Calculations on PdLaSbH [P3m1, #156] with r²SCAN yield a density of states at the Fermi level of 0.21 per eV per atom.
Calculations on InIr₆La₁₂ [Im3̄, #204] with r²SCAN yield a density of states at the Fermi level of 0.77 per eV per atom.
With r²SCAN, we obtain for Ir₆Rh₅Ni [Immm, #71] a density of states at the Fermi level of 1.13 per eV per atom.
Calculations on Ni3P [Cmcm] with r²SCAN yield a density of states at the Fermi level of 0.39 per eV per atom.
Calculations on AgPSe₃ [P2₁/c, #14] with r²SCAN+rVV10 yield a density of states at the Fermi level of 0.19 per eV per atom.
Calculations on Au₂LaSrGe₂ [Imm2, #44] with r²SCAN yield a density of states at the Fermi level of 0.51 per eV per atom.
Calculations on PdMnAs [Pnma, #62] with r²SCAN yield a density of states at the Fermi level of 0.25 per eV per atom.
Calculations on Zn₆RuLa₂ [C2/m, #12] with r²SCAN yield a density of states at the Fermi level of 0.37 per eV per atom.